At the r2SCAN meta-GGA level, Ga2 Mn3 Ni3 (#47) (on the lattice of Ni3Zn3Ga2) shows an isotropic aggregate V_P of 5.558 km/s, a transverse acoustic velocity v_T in polycrystalline form of 2.933 km/s and a Θ_D (elastic) of 422.0 K.
According to PET-OMat-S (machine-learned potential), Pu2Pt2Pb (P4/mbm) has a min. optical phonon freq. at Γ (imag. as negative) of 49.19 cm-1.
At the r²SCAN+rVV10 level, Mo15 Se19 Sn2 (#167) (-3% biaxial strain in the (0001) plane) shows an energy difference ΔE with respect to the unstrained lattice of 8.228 meV/atom and an average in-plane stress (tensile positive) of -2.071 GPa.
At the r²SCAN+D4 level, sulfur(VI) oxide (#14) shows an E_onset (α = 10 μm⁻¹) of 7.178 eV, an optical reflectivity at a wavelength of 589 nm of 6.658 %, a 589 nm refractive index of 1.696, an optical extinction coefficient at a wavelength of 589 nm of 0.000, a 193 nm refractive index of 2.010 and an optical extinction coefficient at a wavelength of 193 nm of 0.001.
According to v2-sregTM, Co1 Cu1 Y2 (#123) (remark: not the ground state) has a density of states within about 0.2 eV of the Fermi energy of 0.679 states/eV per atom, a mean carrier speed at the Fermi energy of 4.830 10⁵ m/s, a spin polarisation in the vicinity of the Fermi level of 7.37 % and a largest single-site spin moment (m_max) of 1.249 μB.
According to HSE03, Ni1 Si3 Zr1 (#65) has a density of states within about 0.2 eV of the Fermi energy of 0.167 states/eV per atom.
At the PET-MAD-S 1.6 (machine-learned potential) level, N1 Pb1 Sc1 Ti1 (#164) shows a Hill shear modulus of 69.40 GPa, an E_Hill of 172.8 GPa, an elastic stiffness constant C11 of 218.1 GPa, an elastic stiffness constant C12 of 82.95 GPa, an elastic stiffness constant C13 of 51.62 GPa and an elastic stiffness constant C33 of 211.1 GPa.
At the HSE06+D3(BJ) level, silicon(IV) selenide (#164) shows a calculated E_g (direct) of 1.944 eV.
According to DFT-LDA, In4 S2 Se3 Te1 (#6) (remark: doubtful: it includes the strain energy of another functional's geometry) has an E_form of -0.5 eV/atom.
At the PBEsol+DMFT level, Cu1 F8 Sr2 (#12) shows a largest persistent d-electron local moment in the paramagnet of 0.866 μB, a largest instantaneous d-shell moment m_inst of 1.278 μB and a quasiparticle mass enhancement of 2.728.
According to DFT (PBEsol), Ba1 Mo1 S4 (#88) (+1.6% biaxial strain in the (001) plane) has a calculated band gap of 1.0 eV.
According to DFT (PBEsol), As4 Cu3 Mg3 (#215) has an E_form of -0.1 eV/atom.
According to PET-MAD-S 1.6 (machine-learned potential), C1 Hf6 O2 (#162) has a Hill shear modulus of 78.62 GPa, an E_Hill of 201.7 GPa, an elastic stiffness constant C11 of 249.0 GPa, an elastic stiffness constant C12 of 111.8 GPa, an elastic stiffness constant C13 of 98.20 GPa and an elastic stiffness constant C33 of 280.2 GPa.
At the HSE06 hybrid DFT level, potassium zinc trifluoride (#221) (on the lattice of KPdF3) shows a calculated band gap of 5.8 eV.
According to r²SCAN+D3(BJ), carbon ditelluride (#136) (at 8 GPa) has a cell volume per atom of 23 Å3/atom.
At the DFT (PBEsol) level, Mn5 Te4 (#87) (spins ferromagnetic) (remark: doubtful: it relaxed to a cell whose proportions differ from the given one's by over 8%) shows an E_form of 0.0 eV/atom.
According to DFT (PBEsol), Fe4 In5 Ir1 (#123) has a spin polarisation in the vicinity of the Fermi level of -64.85 % and a largest single-site spin moment (m_max) of 2.099 μB.
According to DFT-LDA, magnesium fluorotitanate (#148) (remark: doubtful: it includes the strain energy of another functional's geometry) has an E_form of -3.7 eV/atom.
At the HSE06 hybrid DFT level, Cr1 O8 Rb1 S2 (#147) shows a largest single-site spin moment (m_max) of 2.855 μB.
At the DFT (PBEsol) level, Cd1 Mg5 (#38) (on the lattice of Mg5In) shows a density of states within about 0.2 eV of the Fermi energy of 0.376 states/eV per atom.
At the DFT (PBEsol) level, KFeO3 (R-3) shows a net magnetic moment μ of 0.0 μ_B/atom.
At the SCAN level, SnSi3O6 (R3) (on the lattice of SnGe3O6) shows an electron band mass of 1.55 m₀.
According to r2SCAN meta-GGA, C2 Co1 Ni4 Rh1 Zn2 (#139) has a compression modulus of 223 GPa.
At the r²SCANh level, Cd1 Mg2 Mn1 Se1 Te3 (#6) (remark: not the ground state) shows a net magnetic moment μ of 0.6 μ_B/atom.